According to DFT (LDA), Ca2Mg10AlGa3 (C2) (remark: doubtful: it includes the strain energy of another functional's geometry) has a CaMg5Ga2–CaMg5Al2 mixing energy (Immm endmembers as reference) of 2.360 meV/atom.